crystal	symmetry	functional	result	expt.
reidite (O4SiZr)	No. 88	r2SCAN	theoretical density 5.15 g/cm^3; E_hull (compound itself excluded from the hull) 69 meV atom⁻¹; cohesive energy 6.97 eV/atom	density = 5.16 g/cm³ (reidite, scheelite type)
Ag2Ge2Pr	No. 139	r2SCAN	theoretical density 8.13 g/cm^3; E_hull (compound itself excluded from the hull) -26 meV atom⁻¹; total DOS at the Fermi energy 0.22 per eV per atom	-
tetragonal LiYO2	I41/amd	r2SCAN	theoretical density 4.16 g/cm^3; E_hull (compound itself excluded from the hull) 30 meV atom⁻¹; cohesive energy 5.98 eV/atom	LiYO2 (phase not stated): density = 4.12 g/cm³
RaRh2	No. 212	r2SCAN	theoretical density 9.19 g/cm^3; cohesive energy 4.20 eV/atom; total DOS at the Fermi energy 0.782 per eV per atom	-
Y2Ir2Al	C2/c	r2SCAN	theoretical density 9.61 g/cm^3; E_hull (compound itself excluded from the hull) 8 meV atom⁻¹; cohesive energy 6.21 eV/atom; total DOS at the Fermi energy 0.60 per eV per atom	-
BiO2Tl	No. 82	r2SCAN+rVV10	theoretical density 8.07 g/cm^3; E_hull (compound itself excluded from the hull) 107 meV atom⁻¹; cohesive energy 3.65 eV/atom	-
IrNdSi3	No. 107	r2SCAN	theoretical density 7.90 g/cm^3; E_hull (compound itself excluded from the hull) -39 meV atom⁻¹; total DOS at the Fermi energy 0.28 per eV per atom	-
BiCl4Cs2F	No. 123	r2SCAN+rVV10	theoretical density 3.83 g/cm^3; cohesive energy 3.34 eV/atom	-
W2C	P-31m	r2SCAN	theoretical density 16.86 g/cm^3; E_hull (compound itself excluded from the hull) 127 meV atom⁻¹; cohesive energy 7.84 eV/atom; total DOS at the Fermi energy 0.54 per eV per atom	W2C (hexagonal): density = 17.34 g/cm³ (theoretical), cohesive energy = 8.44 eV per atom (atomization energy from thermochemical data at 298 K)
Ba3O5Zr	No. 140	r2SCAN	theoretical density 5.75 g/cm^3; cohesive energy 5.99 eV/atom	-
TmBe3N3	P63/mmc	r2SCAN	theoretical density 6.36 g/cm^3; E_hull (compound itself excluded from the hull) 189 meV atom⁻¹	-
CdKP	No. 194	r2SCAN	theoretical density 3.64 g/cm^3; E_hull (compound itself excluded from the hull) -91 meV atom⁻¹; cohesive energy 2.25 eV/atom	-